r2SCAN meta-GGA gives pyrochlore lutetium titanate a mass per unit volume of 7.41 g cm⁻³, an energy above the convex hull of competing phases of 19 meV/atom and an atomization energy per atom of 7.04 eV/atom. Experiment gives Lu2Ti2O7 (Fd-3m) a density of 7290 kg/m³.
r2SCAN meta-GGA predicts that Li3Cu4 (R3, No. 146) has a mass per unit volume of 5.32 g cm⁻³, an energy above the convex hull of competing phases of 41 meV/atom, an atomization energy per atom of 2.90 eV/atom and a density of states at the Fermi level of 0.28 per eV per atom.
r2SCAN meta-GGA gives Al36(CN)N35 (Cm, No. 8) a mass per unit volume of 3.25 g cm⁻³ and an atomization energy per atom of 5.76 eV/atom.
r2SCAN meta-GGA predicts that Pd3Bi2As (Cmc21, No. 36) has a mass per unit volume of 10.95 g cm⁻³, an energy above the convex hull of competing phases of 10 meV/atom, an atomization energy per atom of 3.60 eV/atom and a density of states at the Fermi level of 0.40 per eV per atom.